Simulation summary

InCu3O2 (#166), (0001) biaxial strain, ε = +1.2%
functional: GGA-PBEsol
relative change in the (0001) interplanar spacing: -1.506 %

NbSbBr (P3m1), +0.5% biaxial strain in the (0001) plane
functional: PBE+D3(BJ)
relative change in the (0001) interplanar spacing: -0.356 %